Computed values

DFT-PBEsol gives wurtzite GaP (P6_3mc, #186) (uniaxial ε_[11-20] = +2.4%, ε⊥ = 0) an average distance from each atom to its closest neighbor of 2.363 Å, a minimum distance from P to its nearest neighbors of 2.363 Å and a largest P–ligand distance in the first coordination shell of 2.377 Å.

r2SCAN+D3(BJ) predicts that WMoS4 (P-3m1, #164) has a unit-cell edge length a of 3.168 Å, a lattice parameter c of 24.75 Å, a calculated density of 6.298 g/cc and an average distance from each atom to its closest neighbor of 2.402 Å.

DFT-PBE gives CoCuAl (Pm, #6) a ΔHf of -0.11 eV atom⁻¹.

PET-OMat-S (machine-learned potential) predicts that pyrite-type RuS2 (biaxially strained by -0.75% in the (001) plane) has an energy relative to the unstrained structure of 2.274 meV per atom and a mean in-plane stress σ∥ (positive = tensile) of -3.264 GPa.